First-principles data

Nb6WC2N5 (P1), V_N (q = 0) center (site 3 of 5), 28-site supercell, all Δμ = 0 relative to the elemental phases; HSE06 hybrid DFT (remark: doubtful: it includes the strain energy of another functional's geometry); defect formation energy: 3.86 eV
Sc4GeO8 (C2/m), V_Sc (q = 0) center (4-fold site), 26-site supercell, all Δμ = 0 relative to the elemental phases; r2SCAN meta-GGA (remark: doubtful); defect formation energy: 13.09 eV
Zr-Cu-Zn compound ZrCu4Zn (F-43m), Zr_Cu (q = 0) center, 24-site supercell, all Δμ = 0 relative to the elemental phases; DFT-LDA; defect formation energy: 2.26 eV
TaNb2Mo2Si10 (tantalum niobium molybdenum silicide) (Fmmm), Ta_Nb (q = 0) center, 45-site supercell, all Δμ = 0 relative to the elemental phases; PET-OMat-S (machine-learned potential); defect formation energy: 0.11 eV
B2NP (R3m), B_P (q = 0) center (site 2 of 2), 32-site supercell, all Δμ = 0 relative to the elemental phases; PET-OMat-S (machine-learned potential); defect formation energy: 1.22 eV
V-Au compound V3Au2 (I4/mmm), v_Au (q = 0) center, 25-atom supercell, Au-rich conditions; MS0 (remark: doubtful: it includes the strain energy of another functional's geometry); defect formation energy: 1.80 eV
In4GaAlN6 (indium gallium aluminum nitride) (P3), V_In (q = 0) center (site 1 of 2), 36-site supercell, all Δμ = 0 relative to the elemental phases; r2SCAN meta-GGA; defect formation energy: 6.29 eV
VMo2NbO8 (vanadium molybdenum niobium oxide) (Cmmm), v_Mo (q = 0) center, 24-site supercell, all Δμ = 0 relative to the elemental phases; MS1 (remark: not the ground state; doubtful: it includes the strain energy of another functional's geometry); defect formation energy: 2.94 eV
Pd11Au4In9 (Cmmm), neutral In vacancy (10-fold site), 48-atom cell, from the pure elements; HSE06 hybrid DFT (remark: doubtful: it includes the strain energy of another functional's geometry); defect formation energy: 1.05 eV
Ta-W-Mo compound TaW6Mo (Cmmm), V_W (q = 0) center (site 2 of 3), 32-site supercell, all Δμ = 0 relative to the elemental phases; r2SCAN meta-GGA; defect formation energy: 3.75 eV
La-Ir-Pt-Ni compound La6Ir2PtNi (R3), H_i (q = 0) center, 30-site supercell, all Δμ = 0 relative to the elemental phases; DFT (PBEsol); defect formation energy: -0.68 eV
Sr-Pt-Zn compound Sr3Pt8Zn (Cm), V_Sr (q = 0) center (next to 12 Pt and 4 Sr), 36-site supercell, all Δμ = 0 relative to the elemental phases; PET-OMat-S (machine-learned potential); defect formation energy: 2.63 eV
PbCdSn2Se4 (lead cadmium tin selenide) (P2/m), Cd_Sn (q = 0) center (site 2 of 2), 32-site supercell, all Δμ = 0 relative to the elemental phases; BEEF-vdW (remark: doubtful: it includes the strain energy of another functional's geometry); defect formation energy: -0.23 eV
Cs2As3 (cesium arsenide) (Fmmm), Cs_i (q = 0) center, 30-atom supercell, Cs-rich conditions; DFT-LDA (remark: doubtful: it includes the strain energy of another functional's geometry); defect formation energy: 0.21 eV
KBa2O6I (R-3), K_Ba (q = 0) center, 30-site supercell, all Δμ = 0 relative to the elemental phases; HSE06 hybrid DFT (remark: doubtful: it includes the strain energy of another functional's geometry); defect formation energy: 5.19 eV
NbPtGe (P-6m2), neutral Pt-on-Ge antisite, 36-atom cell, from the pure elements; HSE06 hybrid DFT (remark: doubtful: it includes the strain energy of another functional's geometry); defect formation energy: -1.15 eV